DFT results

* In3Ir2Ti3 in P-62m, Sc replacing Ti (Sc_Ti), 1 in 9: DFT-HSE06 N(E) within ~0.4 eV of E_F 0.267 states/eV per atom
* Mn2Zn5 in C2/c: HISS (remark: not the ground state) N(E) within ~0.4 eV of E_F 0.245 states/eV per atom, spin polarisation of the electronic states near the Fermi level -29.80 %, highest spin moment of any atom 4.307 μB
* Zr3GeO(100) surface in Cmcm, 3.5 Å film: EV93 N(E) within ~0.2 eV of E_F 0.613 states/eV per atom
* Al3Co2Rh(110) surface in P4/mmm, 4.1 Å film: HSEsol (remark: doubtful) work function 4.56 eV
* Pt4Y5 in C2/m: PET-OMAD-S (machine-learned potential) E_f -1.07 eV per atom
* SnZrHf2Se8 in P3m1, Bi replacing Sn (Bi_Sn), 1 in 4: r2SCAN+D3(BJ) (remark: doubtful: the moment doesn't fit the electron count, so bands are partly filled on this k-mesh) net spin magnetization integrated over the cell 0.556 μB, highest spin moment of any atom 0.058 μB
* IrHfGe(100) surface in Pnma, 12.9 Å film: BEEF-vdW work function 3.60 eV
* disilicon dinitride oxide (Si2N2O) in Cmc21, Ru replacing Si (Ru_Si), 12.5% Ru: GW (G0W0 from r2SCAN) calculated largest E_g near the Fermi energy 2.970 eV, calculated energy gap between occupied and unoccupied states 2.970 eV
* ZrHfCa2Sb4 in P2/m, Se replacing Sb (Se_Sb) (next to 3 Ca, 1 Hf and 2 Zr), 1 in 16: r2SCAN+SOC (remark: doubtful: it includes the strain energy of another functional's geometry) substitutional energy -1.45 eV
* Al2PtIrMg4(11-20) surface in P-6m2, 10.8 Å film: SG4 (remark: doubtful: it includes the strain energy of another functional's geometry) specific surface energy 1.49 J/m2
* AgEuSeF(101) surface in P4/nmm, 11.1 Å film: HISS highest spin moment of any atom 6.872 μB
* zeta-Ti4N3(11-20) surface, 7.4 Å film: optPBE-vdW (remark: doubtful: it includes the strain energy of another functional's geometry) specific surface energy 2.75 J/m2
* Mo3W5N8 in C2/m: DFT-r2SCAN avg. distance from Mo to its 6 NNs 2.175 angstrom, avg. distance from W to its 6 NNs 2.187 angstrom
* InPdTi(10-10) surface in P63/mmc, 4.0 Å film: PET-OMAD-S (machine-learned potential) specific surface energy 1.63 J/m2
* Ag2PtRhBa8 in P2/m, neutral Rh-on-Ag antisite defect (Rh_Ag), 24-atom cell: DFT-PBEsol N(E) within ~0.4 eV of E_F 0.623 states/eV per atom
* Ni5Sc4Ca(110) surface in P4/mmm, 4.5 Å film: DFT-r2SCAN specific surface energy 1.20 J/m2